First-principles data

compound  symmetry  system  theory  remark  result
TiNbMoZn  P4mm  -2% uniaxial strain along [001]  r2SCAN  -  density of states within about 0.2 eV of the Fermi level 0.783 states/eV per atom; mean Fermi velocity 2.998 10⁵ m/s; energy relative to the unstrained cell 3.294 meV/atom; uniaxial stress, positive in tension -3.553 GPa
In2SnBi2  C2/m  -0.5% biaxial strain in the (100) plane  HSE06  doubtful  density of states within about 0.2 eV of the Fermi level 0.402 states/eV per atom
YSc2Al3N6  P3m1  -  r2SCAN  -  bulk modulus 223 GPa
Ni5Ag  Cmmm  -  r2SCAN-L  doubtful: it includes the strain energy of another functional's geometry  formation energy 0.18 eV/atom
Ce2N2S  P-3m1  -  MGGAC  doubtful  hole mass (harmonic mean over directions) 1.211 m_e
K4Na2Li2Te3Se  Fmm2  -  PBEsol  -  transverse speed of sound in a polycrystal 1.865 km/s; elastic Debye temperature 197.9 K
Ta2GaC  R3m  -  HSE06  doubtful: it includes the strain energy of another functional's geometry  formation energy -0.65 eV/atom
GeTiO4  Cmmm  in the GeSiO4 lattice  mBJ  -  calculated band gap 2.92 eV
Cs3KAu2As2  Pm  -  PBEsol  -  bulk modulus 18 GPa
MgZn3Te4  R3m  -  r2SCAN  without LO-TO splitting  highest zone-center phonon 283 cm-1
LiRh2NiC  P4/mmm  -  MACE-MPA-0 (machine-learned potential)  -  shear modulus (Hill average) 65.69 GPa; Young's modulus (Hill average) 172.4 GPa; elastic constant C11 294.0 GPa; elastic constant C12 102.5 GPa; elastic constant C13 79.07 GPa; elastic constant C33 272.6 GPa
K2Na2PbO4  C2/m  -  SevenNet-l3i5+D3(BJ) (machine-learned potential)  -  formation energy -1.35 eV/atom